Simulation summary

the coherent interface of Rh(111) with Ru(0001) (matched at 1:1 surface cells, rotated by 0°, Ru strained by -0.6% and -0.6%) was studied in RPBE (remark: not checked against measurements; an idealized interface), where its cleavage energy within the Rh, with the interfacial Rh layer remaining attached equals 3.48 J/m². Within RPBE, the coincidence interface of Rh(111) with Al-terminated α-Al2O3(0001) (3:1 heterointerface supercell, azimuthal angle 30°, misfit strain of -2.2% and -2.2% accommodated in Al2O3) (remark: not checked against measurements; an idealized interface) is found to have a cleavage energy within the Rh, with the interfacial Rh layer remaining attached of 3.85 J/m². Within r²SCAN+rVV10, the coincidence interface of Rh(111) with Ta-terminated WC-type TaN(0001) (16:13 heterointerface supercell, azimuthal angle 13.9°, misfit strain of 1.5% and 1.5% accommodated in TaN) (remark: not checked against measurements; an idealized interface) is found to have a cleavage energy within the Rh, with the interfacial Rh layer remaining attached of 4.27 J/m².